DFT results

1. C17H9Cl2NO3Pb (P-1): r²SCAN+rVV10 electrons per atom (filled shells, N 2p) 3.5, band centre from the valence band top (filled shells, N 2p) -4.50 eV, electrons per atom (filled shells, H 1s) 0.7, band centre from the valence band top (filled shells, H 1s) -5.93 eV, electrons per atom (filled shells, Pb 6s) 1.9, band centre from the valence band top (filled shells, Pb 6s) -5.64 eV
2. IrHgIn<sub>3</sub> (No. 221): DFT (r2SCAN) electrons per atom (filled shells, Ir 5d) 8.1, band centre from the Fermi level (filled shells, Ir 5d) -2.95 eV, electrons per atom (filled shells, Hg 5d) 10, band centre from the Fermi level (filled shells, Hg 5d) -7.20 eV, electrons per atom (filled shells, In 5s) 1.4, band centre from the Fermi level (filled shells, In 5s) -5.29 eV
3. MgZn (Cmcm): DFT (r2SCAN) electrons per atom (filled shells, Zn 3d) 10, band centre from the Fermi level (filled shells, Zn 3d) -7.69 eV
4. LaEuPd<sub>4</sub>Si<sub>4</sub> (No. 123): DFT (r2SCAN) electrons per atom (filled shells, Eu 4f) 6.7, band centre from the Fermi level (filled shells, Eu 4f) -0.40 eV, electrons per atom (filled shells, Pd 4d) 9.2, band centre from the Fermi level (filled shells, Pd 4d) -3.71 eV, electrons per atom (filled shells, Si 3p) 2.8, band centre from the Fermi level (filled shells, Si 3p) -3.31 eV
5. Ca<sub>2</sub>Zn<sub>5</sub>Ge<sub>3</sub> (No. 115): DFT (r2SCAN) electrons per atom (filled shells, Zn 3d) 10, band centre from the Fermi level (filled shells, Zn 3d) -7.50 eV, electrons per atom (filled shells, Ge 4s) 1.6, band centre from the Fermi level (filled shells, Ge 4s) -8.75 eV, electrons per atom (filled shells, Ge 4p) 3.3, band centre from the Fermi level (filled shells, Ge 4p) -3.68 eV
6. Mg<sub>2</sub>AlO<sub>2</sub>(BO<sub>3</sub>) (No. 55): DFT (r2SCAN) electrons per atom (filled shells, Al 3p) 0.7, band centre from the valence band top (filled shells, Al 3p) -3.49 eV, electrons per atom (filled shells, B 2p) 1.0, band centre from the valence band top (filled shells, B 2p) -4.65 eV, electrons per atom (filled shells, O 2p) 5.2, band centre from the valence band top (filled shells, O 2p) -2.43 eV
7. FeTiNbO<sub>6</sub> (No. 102): r²SCAN+U electrons per atom (filled shells, Fe 3d) 5.6, band centre from the valence band top (filled shells, Fe 3d) -5.88 eV, electrons per atom (filled shells, Ti 3d) 1.8, band centre from the valence band top (filled shells, Ti 3d) -3.53 eV, electrons per atom (filled shells, Nb 4d) 2.4, band centre from the valence band top (filled shells, Nb 4d) -4.09 eV
8. Sr<sub>2</sub>Au<sub>6</sub>InAl (No. 12): DFT (r2SCAN) electrons per atom (filled shells, Al 3p) 2.6, band centre from the Fermi level (filled shells, Al 3p) -3.45 eV
9. CuAuSn<sub>2</sub>Se<sub>4</sub> (No. 42): r²SCAN+rVV10 electrons per atom (filled shells, Sn 5p) 1.9, electrons per atom (filled shells, Se 4p) 4.5, band centre from the Fermi level (filled shells, Se 4p) -3.32 eV
10. AuZn (P213): DFT (r2SCAN) electrons per atom (filled shells, Au 5d) 9.8, band centre from the Fermi level (filled shells, Au 5d) -4.99 eV, electrons per atom (filled shells, Zn 3d) 10, band centre from the Fermi level (filled shells, Zn 3d) -7.65 eV
11. La<sub>3</sub>NBr<sub>6</sub> (No. 61): r²SCAN+rVV10 electrons per atom (filled shells, Br 4p) 5.3, band centre from the valence band top (filled shells, Br 4p) -2.05 eV
12. Sc2FeRh (P4/mmm): DFT (r2SCAN) electrons per atom (filled shells, Sc 3d) 1.9, band centre from the Fermi level (filled shells, Sc 3d) -2.01 eV, electrons per atom (filled shells, Fe 3d) 6.8, band centre from the Fermi level (filled shells, Fe 3d) -2.33 eV, electrons per atom (filled shells, Rh 4d) 8.4, band centre from the Fermi level (filled shells, Rh 4d) -2.77 eV
13. K<sub>2</sub>MnPO<sub>3</sub>F<sub>4</sub> (No. 14): r²SCAN+U electrons per atom (filled shells, K 3p) 6.0, band centre from the valence band top (filled shells, K 3p) -11.62 eV, electrons per atom (filled shells, Mn 3d) 4.8, band centre from the valence band top (filled shells, Mn 3d) -3.52 eV, electrons per atom (filled shells, P 3p) 1.1, band centre from the valence band top (filled shells, P 3p) -5.65 eV
14. FeNi<sub>4</sub>Al<sub>5</sub> (No. 123): DFT (r2SCAN) electrons per atom (filled shells, Fe 3d) 6.9, band centre from the Fermi level (filled shells, Fe 3d) -2.48 eV, electrons per atom (filled shells, Ni 3d) 9.0, band centre from the Fermi level (filled shells, Ni 3d) -2.43 eV, electrons per atom (filled shells, Al 3p) 2.4, band centre from the Fermi level (filled shells, Al 3p) -4.50 eV
15. Mg<sub>6</sub>CuAg<sub>5</sub> (No. 65): DFT (r2SCAN) electrons per atom (filled shells, Cu 3d) 9.9, band centre from the Fermi level (filled shells, Cu 3d) -3.01 eV, electrons per atom (filled shells, Ag 4d) 9.9, band centre from the Fermi level (filled shells, Ag 4d) -5.41 eV
16. GdCrS<sub>3</sub> (No. 62): DFT (r2SCAN) electrons per atom (filled shells, Gd 5d) 1.8, electrons per atom (filled shells, Gd 4f) 7.1, band centre from the valence band top (filled shells, Gd 4f) -5.44 eV, electrons per atom (filled shells, Cr 3d) 4.7, band centre from the valence band top (filled shells, Cr 3d) -2.59 eV, electrons per atom (filled shells, S 3p) 4.7
17. Rh<sub>2</sub>PdSn<sub>4</sub> (No. 12): DFT (r2SCAN) electrons per atom (filled shells, Rh 4d) 8.5, band centre from the Fermi level (filled shells, Rh 4d) -2.43 eV, electrons per atom (filled shells, Pd 4d) 9.3, band centre from the Fermi level (filled shells, Pd 4d) -3.32 eV, electrons per atom (filled shells, Sn 5s) 1.4, band centre from the Fermi level (filled shells, Sn 5s) -7.31 eV
18. CaCu3Mn2Ru2O12 (C2/m): r²SCAN+U electrons per atom (filled shells, Cu 3d) 9.2, band centre from the Fermi level (filled shells, Cu 3d) -4.35 eV, electrons per atom (filled shells, Mn 3d) 4.9, band centre from the Fermi level (filled shells, Mn 3d) -4.49 eV, electrons per atom (filled shells, Ru 4d) 5.7, band centre from the Fermi level (filled shells, Ru 4d) -4.54 eV
19. BaCu(SeO<sub>4</sub>)<sub>2</sub> (No. 2): r²SCAN+U electrons per atom (filled shells, O 2p) 4.9, band centre from the valence band top (filled shells, O 2p) -2.56 eV
20. Tl2InCl5 (C2/c): r²SCAN+rVV10 electrons per atom (filled shells, Cl 3p) 5.4, band centre from the valence band top (filled shells, Cl 3p) -1.74 eV
21. SnSbSe<sub>2</sub>Br (No. 11): r²SCAN+rVV10 electrons per atom (filled shells, Se 4p) 4.5, band centre from the valence band top (filled shells, Se 4p) -2.74 eV, electrons per atom (filled shells, Br 4p) 5.4, band centre from the valence band top (filled shells, Br 4p) -2.72 eV
22. YAgTe<sub>2</sub> (No. 156): r²SCAN+rVV10 electrons per atom (filled shells, Ag 4d) 9.9, band centre from the valence band top (filled shells, Ag 4d) -4.13 eV, electrons per atom (filled shells, Y 4d) 1.9, electrons per atom (filled shells, Te 5s) 1.7, band centre from the valence band top (filled shells, Te 5s) -10.99 eV, electrons per atom (filled shells, Te 5p) 4.7
23. Zr<sub>6</sub>CO (No. 163): DFT (r2SCAN) electrons per atom (filled shells, Zr 4d) 2.9, band centre from the Fermi level (filled shells, Zr 4d) -1.54 eV, electrons per atom (filled shells, C 2p) 3.3, band centre from the Fermi level (filled shells, C 2p) -3.17 eV, electrons per atom (filled shells, O 2p) 4.9, band centre from the Fermi level (filled shells, O 2p) -6.85 eV
24. Ba3LaTa3O12 (R3m): DFT (r2SCAN) electrons per atom (filled shells, Ba 5p) 5.9, band centre from the valence band top (filled shells, Ba 5p) -10.02 eV, electrons per atom (filled shells, La 5d) 1.1, band centre from the valence band top (filled shells, La 5d) -2.53 eV, electrons per atom (filled shells, La 4f) 0.2, band centre from the valence band top (filled shells, La 4f) -1.63 eV